Simulation summary

We ran AM05 on orthorhombic FeTeSe (Pmn21, orthorhombic) and found that its calculated bandgap is 0.20 eV.
We ran MACE-MPA-0 (machine-learned potential) on tetragonal SnNbSr2O6 (P4/mmm, tetragonal) and found that its ΔHf is -2.61 eV/atom.
When SrCaAsI (Pmm2) is calculated with PBEsol, the cell parameter a is 4.832 Å, the b-axis lattice constant is 4.908 Å, the c-axis lattice parameter is 7.292 Å, the ρ is 3.164 g/cc and the average nearest-neighbor distance is 2.916 Å.
We ran MACE-MPA-0 (machine-learned potential) on Ir4In5Ga3 (P-43m) and found that its bulk modulus B is 100 GPa.
When Cd6STe5 (Cm) is calculated with WC, the calculated bandgap is 0.34 eV.
We ran r2SCAN on orthorhombic Bi3TiHfCu (Pmm2, orthorhombic) and found that its mean density of states in a window of roughly ±0.2 eV centred on EF is 0.655 states/eV per atom.
We ran PET-OMat-S (machine-learned potential) on cubic Y2Sc6CN (Fm-3m, cubic) (remark: without LO-TO splitting) and found that its highest Γ-point phonon frequency is 291 cm⁻¹.
When unstrained AlNi (CsCl structure, Pm-3m) is measured, the band gap is 0 eV (metallic, no gap). When B2 AlNi (uniaxially strained by -2% along [110]) is calculated with PBEsol, the calculated bandgap is 0.00 eV.
When rhombohedral NbCrCN (R3m, rhombohedral) is calculated with PBE, the ρ is 7.056 g/cc, the average nearest-neighbor distance is 2.102 Å, the cell parameter a is 3.089 Å, the c-axis lattice parameter is 14.61 Å and the average Nb-site bond length (6 nearest neighbors) is 2.196 Å.
We ran PBE0@PBE on a 2D sheet of Ga3TeSeS (under an in-plane biaxial strain of +3%) and found that its calculated bandgap is 2.58 eV.
When ScLuIn2O6 (I-42m) is calculated with r2SCAN, the directionally averaged hole effective mass (harmonic mean) is 0.787 m0.
When rhombohedral NbTaLi2O6 (R3, rhombohedral) (ε_biax = +2.25% in the (11-20) plane, all other strains zero) is calculated with PBE, the calculated bandgap is 3.39 eV.